With r2SCAN+rVV10, we obtain for a neutral Se-site vacancy (V_Se) in Mo₂SeS₃ (space group #156) (Se-rich) an unrelaxed E_form of 2.86 eV and a net magnetic moment change Δμ of 0.0 μ_B.
With r²SCAN, we obtain for a (210)-oriented CrNbP surface (space group #62) (P-terminated, with Nb beneath) a workfunction of 4.38 eV.
With HSE, we obtain for a (111̄)-oriented PdMg₂F₈ surface (space group #12) (F-terminated, with F beneath, from the bulk band edges) an electron affinity (EA) of 7.43 eV.
With r²SCAN, we obtain for a (001)-oriented Sn₄Ag₄Y₃ surface (space group #71) (Y-terminated, with 2 Ag beneath) a workfunction of 3.19 eV.
With r2SCAN+rVV10, we obtain for the (210) surface of Mg3ZnTe4 (space group P-43m) (ending in Te over MgZn, from the bulk band edges) an ionization potential (IP) of 5.96 eV.
Calculations on interstitial Na in NaBS2O8 (space group P2/c) (in the growth that favours it most) with r2SCAN with HSE06 band edges (remark: further charges may be stable) yield a defect formation energy at mid-gap of 1.84 eV.
With r²SCAN, we obtain for the (10-11) surface of Nb2V3Cr (space group R-3m) (ending in Nb over V) a workfunction of 3.80 eV.
With r2SCAN with HSE06 band edges, we obtain for interstitial O in PbB4O7 (space group Pmn21) an unpaired-electron count n_unp at a net charge of +2 of 0.00, an unpaired-electron count n_unp at a net charge of +1 of 1, an unpaired-electron count n_unp at a net charge of 0 of 0.00 and an unpaired-electron count n_unp at a net charge of -2 of 0.00.
With HSE, we obtain for a (011)-oriented CsH₃P₂O₆ surface (space group #2) (terminated by 2 H, with a half layer of O and O beneath, from the bulk band edges) an electron affinity (EA) of -0.17 eV.
Calculations on a (101̄4)-oriented NiMoP₂ surface (space group #194) (P-terminated, with P and Mo₂Ni₂ beneath) with r²SCAN yield an outward relaxation of surface P atoms relative to the slab center of -0.01 angstrom.
With r²SCAN, we obtain for the (10-10) surface of La2In (space group P-6m2) (ending in LaIn over LaIn) a workfunction of 2.90 eV.
With r²SCAN, we obtain for a (001)-oriented Ag₃YP₂S₈ surface (space group #15) (P-terminated, with 2 S and S beneath) an outward relaxation of surface P atoms relative to the slab center of -0.70 angstrom.